Simulation summary

non-crystalline InGaZnO4 with 6.9 surface OH per nm², reaction O-H* + In(acac)3 → O-In(acac)2* + Hacac (first ligand exchange), slab model with a 1.16 nm² lateral cell; r²SCAN+rVV10 (remark: crowded by its periodic images; one patch of a glass that a learned potential made); Bader atomic charge Q(H) of the reacting atom in the transition-state structure 0.66 e; Bader atomic charge Q(In) of the reacting atom in the transition-state structure 2.06 e
HCl-dosed SiO2 (101) surface (α-cristobalite, initially 4.9 ≡Si-OH per nm², all single silanols) after adsorption of 3.7 HCl per nm², periodic surface cell, 1.63 nm² in area; r²SCAN+rVV10; Q_Bader (mean) of added H bound to 1 O 0.68 e; average H–O bond length of added H bonded to 1 O 1.024 Å
reaction RuCp2* → Ru(cyclo[CCHCHCHCH])(Cp)* + H* on Ru(0001) precovered with 10.1 H per nm², slab area 1.59 × 10⁻¹⁴ cm² per cell; harmonic transition-state theory on rev-vdW-DF2 (remark: this method missed its lab check on clean surfaces' barriers; the search may have missed a lower arrangement of the layer; any barrier to entering the layer is left out; may be too fast, as any rise to the separated fragments isn't counted); log10(reaction probability per collision from the gas) at 300 °C, site blocking by the layer ignored 0.0
β-Si3N4 (0001) surface with NH2 and NH densities of 6.0 and 6.0 nm⁻², respectively, reaction N-H* + SiH4 → N-SiH3* + H2 (first ligand exchange), slab model with a 1.50 nm² lateral cell; transition-state theory on ωB97M-V//r²SCAN+rVV10 with a CCSD(T) cluster correction (remark: r2SCAN+rVV10 missed its lab check on barriers); log10 r (r in s⁻¹ per free site), from the gas phase at 1 Torr and 100 °C -16.0; log10 r (r in s⁻¹ per free site), from the gas phase at 1 Torr and 200 °C -12.1; log10 r (r in s⁻¹ per free site), from the gas phase at 1 Torr and 300 °C -9.6; log10 r (r in s⁻¹ per free site), from the gas phase at 1 Torr and 400 °C -7.8; log10 k (s⁻¹) for barrier crossing from the adsorbed state, 100 °C -9.5; log10 k (s⁻¹) for barrier crossing from the adsorbed state, 200 °C -5.1
amorphous HfO2 with 6.7 OH per nm², band of the bend of OH bonded to two Hf (the 2nd highest in wavenumber of 5 such; 2 modes per cell), 1.2 nm² cell; rev-vdW-DF2 (remark: such values missed their lab check in r2SCAN+rVV10; one small patch, and a learned potential made the glass); intensity-weighted mean harmonic frequency 938 cm-1
Mo(110)-(2×1) with 0.5 ML of O in threefold hollow sites, F atom (in C2F3O2; bonded to C; one of 3 alike) of reacted CF3COOH (split into C2F3O2 (on Mo) and H (on Mo)), coverage 0.89 × 10¹⁴ cm⁻²; RPBE ΔSCF on r²SCAN+rVV10 geometries (remark: not checked against measurements; other products may be lower); ΔBE(F 1s) vs. F bonded to C in CF3COOH(g) (adsorbate-free surface work function Φ added) -1.45 eV
dimer-reconstructed Si(100)-(2×1) surface with each dimer atom capped by one H, etch step Cl(g) → Cl (on its neighbour Si), with none of the surface's bonds parted (the first reaction of Cl• near the Si-Si back bond of (*Si)2SiCl2; once the site has reacted with 1 HCl), periodic surface cell, 1.18 nm² in area; rev-vdW-DF2//r²SCAN+rVV10 (remark: r2SCAN+rVV10 missed its lab check on barriers; a barrierless path may exist; a structure isn't fully relaxed; another bond may react more easily; its electronic state is in doubt; semilocal DFT tends to lower or remove radicals' barriers; the etchant has already bound at the start; the saddle may be that of another motion); reaction barrier with respect to the path's starting point 0.02 eV